Calculated properties

GaP (F-43m, no. 216), intrinsic Frank partial, b = 1/3⟨111⟩, line direction ⟨110⟩, stacking fault on (111), lowest-energy core structure found, dislocation dipole array with core separation 17 Å by r2SCAN (remark: not checked against measurements) → d_min(Ga-P) at the Ga core 2.30 Å, longest Ga–P bond length in the Ga dislocation core 2.51 Å, d_min(Ga-Ga) at the Ga core 2.45 Å, length of the most extended gallium–gallium bond at the gallium core 2.50 Å